Calculated properties

- TlBiF6 (#148): DFT (r2SCAN) calculated E_gap 2.18 eV
- tetragonal barium tungstate, +2% biaxial strain parallel to (100): GLLB-SC calculated E_gap 7.40 eV
- MgAg2SnTe3Se (#8): hybrid DFT (HSE06) calculated E_gap 0.79 eV
- MoFeIr2 (#123), under uniaxial strain of +1.2% in the [001] direction: optB86b-vdW calculated E_gap 0.00 eV
- MgAg2SnSe4 (#121): hybrid DFT (HSE06) calculated E_gap 1.03 eV
- AlB2N3 (P63mc): hybrid DFT (HSE06) calculated E_gap 5.24 eV
- W2MoS4Se2 (#187): hybrid DFT (HSE06) calculated E_gap 1.54 eV
- MnB2GeO6 (#148), opposite spins on successive (10-11) layers: DFT (r2SCAN) calculated E_gap 3.35 eV